DFT results

adsorbate-free W(110), surface W atom (bonded to H and 10 W, and to I of the adsorbate; 0.1 Å above the adsorbate-free surface's top heavy atom) beside reacted HI (split into I (on W) and H (on W)), coverage 0.88 per nm² by r2SCAN+rVV10 (remark: other products may be lower) → length of the W–H bond 2.03 Å, lower end of the W–W bond-length range 2.70 Å, maximum W–W bond length 3.20 Å, W–I bond length to the adsorbate 2.85 Å